DFT results

| compound | space group | case | functional | valence band maximum below the vacuum level [eV] |
|---|---|---|---|---|
| tetragonal AuI2Rb3(100) surface | I4/mmm | 5.1 Å thin film | DFT (r2SCAN) | 5.19 |